tetragonal Nb4Ta5 (I4/mmm, no. 139) by r²SCAN => formation energy from the elements 0.00 eV atom⁻¹
tetragonal Ga4Mn2Sc (I4/mmm, no. 139) by vdW-DF-cx (remark: doubtful: it includes the strain energy of another functional's geometry) => formation energy from the elements -0.29 eV atom⁻¹
trigonal B6P3BiSb2 (P3m1, no. 156) by GGA-PBEsol => formation energy from the elements 0.23 eV atom⁻¹
orthorhombic Ag4Sr2Ba (Immm, no. 71) by GGA-PBEsol => formation energy from the elements -0.26 eV atom⁻¹
orthorhombic Cd2AlAg3Ba3Ge6 (F222, no. 22) by optB88-vdW (remark: doubtful: it includes the strain energy of another functional's geometry) => formation energy from the elements -0.41 eV atom⁻¹
tetragonal CrV4Se4 (I4/m, no. 87) by PET-OMat-S (machine-learned potential) => formation energy from the elements -0.56 eV atom⁻¹
trigonal In8N3As4Bi (P3m1, no. 156) by OFR2 (remark: doubtful: it includes the strain energy of another functional's geometry) => formation energy from the elements 0.03 eV atom⁻¹
monoclinic NiCoCr6Nb2Ta2 (P2/m, no. 10) by r2SCAN+rVV10 => formation energy from the elements 0.07 eV atom⁻¹
Si2CSn (Pmm2) by HSE (remark: doubtful: it includes the strain energy of another functional's geometry) => formation energy from the elements 0.92 eV atom⁻¹
orthorhombic Rh5Pd3Cr (Imm2, no. 44) by r2SCAN+rVV10 (remark: doubtful: it includes the strain energy of another functional's geometry) => formation energy from the elements -0.01 eV atom⁻¹
Hg2Be2SeTe3 (P3m1) by MACE-MPA-0 (machine-learned potential) => formation energy from the elements -0.22 eV atom⁻¹
monoclinic Ag2AsF8 (C2/m, no. 12) by HSE06+D3(BJ) (remark: doubtful: it includes the strain energy of another functional's geometry) => formation energy from the elements -1.63 eV atom⁻¹
trigonal MoSeTe (P-3m1, no. 164) by SevenNet-0 (machine-learned potential) (remark: doubtful: it includes the strain energy of another functional's geometry) => formation energy from the elements -0.51 eV atom⁻¹
tetragonal AlScMgTe4 (I-4, no. 82) by GGA-PBEsol => formation energy from the elements -0.67 eV atom⁻¹
MgNbFe2 (Fm-3m) by DFT-LDA => formation energy from the elements 0.04 eV atom⁻¹
tetragonal Rh4ZrMg2Ge (P4/mmm, no. 123) by HSE => formation energy from the elements -0.94 eV atom⁻¹